Simulation summary

With HISS+SOC, we obtain for a neutral vacant O site in double perovskite Sr2GaTaO6 (No. 225) (40-atom cell) a calculated max. energy gap near EF of 3.900 eV and a calculated energy gap between occupied and unoccupied states of 3.900 eV.

Calculations on a (010)-oriented Al2VO5 surface (No. 63) (9.3 Å film) with PBEsol yield a net magnetic moment μ of 0.12 μB/atom.